rutile TiO2, molybdenum dopant on a titanium site, charge -1, spin 3/2, about D2h symmetry, nucleus: Mo with 6 O at 2.05 to 2.06 Å, part of the defect and with the most spin
functional: r2SCAN on HSE06 geometries
remark: transition-metal guests' couplings missed their lab check; the orbital term is left out, and may be large
isotropic ⁹⁵Mo hyperfine coupling a: 72.4 MHz
anisotropic ⁹⁵Mo hyperfine constant b (A∥ = a + 2b): 0.74 MHz